Calculated properties

Calculations on orthorhombic Rb2CdFCl3 (100) (space group Immm) (film thickness 11.1 Å) with DFT-HSE06 yield an ionization energy of 6.8 eV.

With r2SCAN+D3(BJ), we obtain for a two-dimensional structure of monoclinic VOF3 (space group P21/c) (2-layer) an ionization energy of 10.3 eV.